DFT results

When a near-interface H interstitial at Al2O3 on Al0.25Ga0.75N(0001) (2.4 Å into the amorphous Al2O3 from interface 1, the Ga face, (0001), of Al0.25Ga0.75N against Al2O3, bonded to 1 O at charge +1, bonded to 3 Al at charge -1) is calculated with HSE06 (remark: one site in one model; this method missed its lab check), the isotropic part of the 1H hyperfine tensor at the atom with the largest spin, charge state 0 is 1016.5 MHz.
We ran r2SCAN on O-site N complexed with an O vacancy in InGaZnO4 (P2/m) (with its cations ordered, in its lowest form at each charge) (remark: not checked against measurements) and found that its defect relaxation volume in charge state -1 at EF = E_VBM is -4.5 Å³, its relaxation volume in charge state -1 with the Fermi level at the conduction band minimum is -7.7 Å³, its biaxial strain coefficient of the formation energy ((001) plane, tensile strain positive) in charge state -1, Fermi energy at the valence-band maximum is 53 meV/% and its strain sensitivity of the charged-state formation energy at the VBM, q = -1, uniaxial tensile stress along [100], signed per unit tensile strain is 30 meV/%.
We ran rev-vdW-DF2//r2SCAN+rVV10 on RuCpEt(CO)2 adsorbed on amorphous SiO2 with 4.1 F per nm² (coverage 0.69 per nm², intact) (remark: not checked against measurements; one small patch, and a learned potential made the glass; the surface is metastable, as it has a lower form) and found that its adsorption energy (negative if bound) is -0.69 eV.
We ran a mean-field microkinetic model on RPBE//rev-vdW-DF2 (worse than guessing on published processes) on thermal atomic layer deposition of Ru on Ru(0001) from RuCl4 and H2, with RuCl4 dosed first (doses: 10 Pa for 2 s then 100 Pa for 10 s, with 5 s purges) (remark: this model missed its lab check; self-limited growth) and found that its net Ru deposition per ALD cycle at 200 °C is 0.20 atoms/nm², its net Ru deposition per ALD cycle at 300 °C is 0.79 atoms/nm² and its net Ru deposition per ALD cycle at 400 °C is 1.8 atoms/nm².
We ran r2SCAN on an O atom (bonded to 4 Ga; 3.99 Å from the defect) at interstitial H (charge +1; as a hydroxyl; nearest metals Ga at 2.3 Å, Zn at 2.5 Å, Ga at 2.5 Å, Ga at 2.5 Å and Zn at 2.8 Å) in amorphous In-Ga-Zn oxide (In:Ga:Zn = 1:4:1) (remark: such values missed their lab check; a learned potential made the glass) and found that its nuclear quadrupole coupling constant C_Q of ¹⁷O is -2.90 MHz and its ηQ is 0.13.
We ran LAK on r2SCAN geometries on an In atom (bonded to 5 O; 3.62 Å from the defect) at an O vacancy holding one H (charge -1; as H on metal; the missing O was bonded to 1 In, 1 Ga and 2 Zn; nearest metals Zn at 2.0 Å, In at 2.1 Å, Zn at 2.3 Å, Ga at 2.4 Å and Zn at 2.9 Å) in a-InGaZnO (In:Ga:Zn = 5:1:6) (remark: such values missed their lab check, which had only other elements; a learned potential made the glass; it may ionize in a larger cell; metals trap two of the electrons, and in HSE06 such forms are almost never as stable as charge +1) and found that its ¹¹⁵In NQCC (C_Q) is 85 MHz.
When an In atom (bonded to 5 O; to 6 O without the defect; 2.54 Å from the defect) at an O vacancy holding one H (charge +1; as H on metal; the missing O was bonded to 4 In; nearest metals In at 2.1 Å, In at 2.3 Å, In at 2.3 Å, In at 2.5 Å and Ga at 3.5 Å) in a-InGaZnO (In:Ga:Zn = 3:1:2) is calculated with r2SCAN (remark: such values missed their lab check, which had only other elements; a learned potential made the glass), the ¹¹⁵In NQCC (C_Q) is 233 MHz and the ηQ is 0.30.
When a Zn atom (bonded to 5 O at 1.95 to 2.31 Å) in a-InGaZnO (In:Ga:Zn = 2:1:2) (defect-free, quenched sample 2) is calculated with HSE06 on r2SCAN geometries (remark: such values missed their lab check; a learned potential made the glass), the zinc-67 quadrupolar coupling C_Q is -20.6 MHz.
We ran HSE06 on a Zr interstitial in diamond cubic Si (Fd-3m) (charge 0, spin 1, about C3v symmetry, nucleus: Si with 4 Si at 2.35 to 2.36 Å, 5.96 Å from the atom with the most spin, mean of 6 alike) (remark: the ground state is unsure; not fully relaxed; the isotropic part lacks core polarization) and found that its isotropic hyperfine interaction with the ²⁹Si nucleus is -5.92 MHz and its b(²⁹Si) (A∥ = a + 2b) is -0.36 MHz.
When an anatase cell of 8 TiO2 units with 1 Nd and 1 Ta occupying Ti positions (lowest arrangement found, stress-free) is calculated with r2SCAN+rVV10 (remark: this method missed its lab check; functionals give different forms of the rutile cell; these methods wrongly put other TiO2 phases below rutile), the total energy referenced to the rutile polymorph is -55.4 meV per formula unit.
We ran r2SCAN-D4//ωB97X-D3(BJ) on dissociative ionisation of gas-phase N2F4 by electron impact, giving NF2⁺, neutral NF2 and 2 outgoing electrons (parent molecule: tetrafluorohydrazine) and found that its thermochemical threshold at 0 K is 12.26 eV.
When W solute in ZrB2 (P6/mmm) (rich limits set by the pure elements or spontaneous vacancies, ignoring other compounds) is calculated with RPBE on r2SCAN geometries (remark: the same calculation in r2SCAN missed its lab check; may not be converged with the cell's size; this route is in doubt), the Q (V_Zr mechanism, equilibrium, Zr-rich, from the most stable site) is 10.94 eV and the equilibrium activation energy for diffusion by the Zr vacancy mechanism, relative to its most stable site (B-rich limit) is 7.95 eV.
We ran r2SCAN-D4/SMD//B3LYP-D4 on the aqueous cleavage of the Sn-O bond of Sn(OH)3-OSn(OH)2CH3 (a cluster model of a tin-oxo resist) by HF2⁻ (3 further explicit waters, etchant at 1 mol/L, a path on which the metal first binds the new group) (remark: this method missed its lab check; another path, with a much lower barrier, may be taken instead; the metal has fewer neighbors than in many solids, so may react far more easily than its film; the metal may hold too few waters; ωB97M-V's barriers on metals are below measured ones; forms with a further bridge, which can be much lower, were left out) and found that its maximum Gibbs energy rise from the reactants or any minimum to a later transition state at 25 °C is 39.7 kJ mol⁻¹ and its log10 of the per-bond transition state theory rate in s⁻¹ at 25 °C in 1 M etchant is 5.8.
When the aqueous cleavage of the In-O bond of In(OH)2(H2O)-OGa(OH)2(H2O) (a cluster model of an oxide of In, Ga, Zn or Sn, such as IGZO or ITO) by F⁻ (3 further explicit waters, etchant at 1 mol/L, a path on which the metal first binds the new group) is calculated with ωB97M-V/SMD//B3LYP-D4 (remark: this method missed its lab check; includes the metal's uptake of water; the metal may hold too few waters; forms with a further bridge, which can be much lower, were left out), the G(reactant complex) − G(separated reactants) at 25 °C is -24.1 kJ mol⁻¹, the G_rel of the 1st TS (forming In–F bond, 25 °C, zero at separated reactants) is 1.0 kJ mol⁻¹, the G_rel of the intermediate after coordination of a new non-water ligand to the metal and before bond cleavage (25 °C, reference: separated reactants) is -39.5 kJ mol⁻¹, the G(TS2) − G(separated reactants) for the In–O bond-breaking step at 25 °C is -9.6 kJ mol⁻¹ and the relative free energy of the product complex (PC) at 25 °C, with the sum of the isolated reactants set to zero is -15.2 kJ mol⁻¹.
We ran ωB97M(2)//PBE0-D3(BJ) on the gas-phase reaction Al(NiPr2)3 → Al(NHiPr)(NiPr2)2 + propene (remark: not checked against measurements) and found that its ΔrH(298 K) is 37.4 kJ mol⁻¹.
When wurtzite AlN with Mg on 12.5% of the cation sites and Hf on 12.5% of the cation sites, with the dopants filling adjacent basal planes in turn (stress-free, Al36Mg6Hf6N48 cell, single domain) is calculated with PBEsol (remark: the same calculation in r2SCAN+rVV10 missed its lab check), the piezoelectric charge coefficient (d33) is 6.8 pm/V, the piezoelectric charge coefficient (d31) is -2.9 pm/V, the piezoelectric charge coefficient (d15) is -5.9 pm/V and the d33,f piezo coefficient of a clamped thin film (c-axis direction) is 4.67 pm/V.